Calculated properties

r²SCAN molecular dynamics run on HBr-modified Si(100) (5.1 HBr nm⁻² added to the bare p(2×2) buckled-dimer surface), recoil ejection of SiH2 from the surface, 6.18 eV center-of-mass recoil of SiH2 along the outward normal, with its Si atom 2.05 Å below the highest atom and 2 Si-Si bonds to the substrate, cell area 1.18 nm², T = 0 K, one trajectory finished: spin magnetic moment within the atom-centered spheres of the SiH2 at 139.02 fs into the trajectory = 0.00 Bohr magnetons